{"compound": "aluminum chloride AlCl₃", "space_group": "#12", "system": "under biaxial strain of -2.25% in the (001) plane", "method": "PBE+D3(BJ)", "calculated band-gap energy [eV]": 5.14}
{"compound": "LiZrNbAg", "space_group": "Pmm2", "system": "-1% biaxial strain in the (100) plane", "method": "GGA-PBE", "calculated band-gap energy [eV]": 0.00}